compound; space group; system; theory; surface energy [J/m2]
MoAlB MAB phase; Cmcm; (001) surface, 6.2 Å film; GGA-PBEsol; 3.0
intermetallic Ti2AgIn; P4mm, no. 99; (110) surface, 7.0 Å thin film; LDA; 1.5
ZrTi4N5 (zirconium titanium nitride); C2/m, no. 12; (100) surface, 17.5 Å thin film; PET-MAD-S 1.6 (machine-learned potential); 2.8
TiVO4 (titanium vanadium oxide); I-4m2, no. 119; (100) surface, 3.8 Å thin film; CHGNet 0.3.0 (machine-learned potential); 0.4